At the r²SCAN+rVV10 level, the band of the symmetric Si-C stretch of CH3 bonded to Si (mixed with the Si-O stretch of O bonded to C and Si; motion of the slab's own bonds; one mode per cell) at the reacting site after the step O-H* + SiMe3(OMe) → O-SiMe2(OMe)* + CH4 on α-cristobalite SiO2(101) with 4.9 single silanols per nm² (1.6 nm² cell) (remark: such values missed their lab check in r2SCAN+rVV10; the product may have lower forms; less sure, as it couples to atoms that were held) shows a harmonic frequency ω of 598 cm-1 and a vibrational wavenumber in the harmonic approximation with hydrogen exchanged for deuterium of 558 cm-1.